1. LaNa₃Te₃ [R3̄]: r²SCAN median optical transition energy 4.924 eV
2. Mg₂ZnBN₃ [P6₃/mmc], under biaxial strain of -0.75% in the (0001) plane: HSE06 strain component in the direction normal to (0001) 0.312 %
3. Mg2Cd5Te7 [R3m], +2.25% biaxial strain in the (0001) plane, other dimensions held: PET-MAD-S 1.6 (machine-learned potential) elastic strain energy 8.739 meV per atom, mean in-plane stress σ∥ (positive = tensile) 1.738 GPa
4. Zr3AlP [Cmcm]: GGA-PBEsol cell volume per atom 20.0 Å³ per atom
5. LuSe₅ [Cmcm], at a pressure of 3 GPa: r²SCAN+D3(BJ) lattice parameter a 3.836 Å, unit-cell parameter b 14.06 Å, lattice constant c 10.87 Å, mass per unit volume 6.457 g cm⁻³, ⟨dNN⟩ 2.593 Å, minimum first-shell coordination distance d_min of Se 2.421 Å
6. SrMg₅P₄ [P3̄m1], sheared by +0.75% between the [112̄0] and [0001] axes: GGA-PBEsol calculated bandgap 1.11 eV
7. 4H hexagonal Ag, [112̄0] axis strained uniaxially by +2%: GFN1-xTB (tight binding) elastic strain energy 1.895 meV per atom, axial stress under uniaxial loading (tensile positive) 1.249 GPa
8. HfIr [P4/mmm]: SCAN calculated bandgap 0.00 eV